| Crystal | System | Method | Br-Si-I angle [degrees] | Cl-Si-H angle [degrees] | Cl-Si-I angle [degrees] | H-Si-I angle [degrees] |
|---|---|---|---|---|---|---|
| gaseous SiHClBrI⁻ | doublet, anion of: bromochloroiodosilane | ωB97X-D3(BJ) | 154 | 102 | 100 | 95 |